- Sr2CuAu2 [Immm]: r²SCAN V_zz(Sr) -2.66 ×10²¹ V/m², (V_xx − V_yy)/V_zz at the Sr site 0.57, magnitude of e²qQ/h at the Sr site 19.6 MHz, Sr NQR frequency ν_NQR (highest line) 3.18 MHz, V_zz(Cu) 4.75 ×10²¹ V/m², (V_xx − V_yy)/V_zz at the Cu site 0.13